When the complex formed by a Cl-on-C substitution and a Ti-on-Si substitution in 4H-SiC (4H polytype, charge +2, spin 1/2, on the quasi-cubic site of C and the quasi-cubic site of Si, about Cs symmetry, nucleus: Si with 4 C at 1.85 to 1.94 Å, 2.67 Å from the atom with the most spin, mean of 2 alike) is calculated with r2SCAN on HSE06 geometries (remark: the isotropic part lacks core polarization), the isotropic ²⁹Si hyperfine coupling a is -19.4 MHz and the axial ²⁹Si hyperfine coupling b (A∥ = a + 2b) is -1.14 MHz.
We ran HSE06 on the complex formed by Ga at a substitutional site and an interstitial Cr atom in diamond cubic Si (charge +1, spin 2, about Cs symmetry, nucleus: Si with 4 Si at 2.33 to 2.41 Å and 1 Cr at 2.54 Å, 2.54 Å from the atom with the most spin) (remark: the isotropic part lacks core polarization) and found that its isotropic ²⁹Si hyperfine coupling a is 8.62 MHz and its axial ²⁹Si hyperfine coupling b (A∥ = a + 2b) is -0.74 MHz.